Computed values

According to DFT (r2SCAN), a neutral O vacancy defect (VO) (site 12 of 12) in monoclinic CdGa5Al5O16 (Cm) (27-atom cell, from the pure elements) has a defect formation enthalpy ΔH_f of 5.12 eV.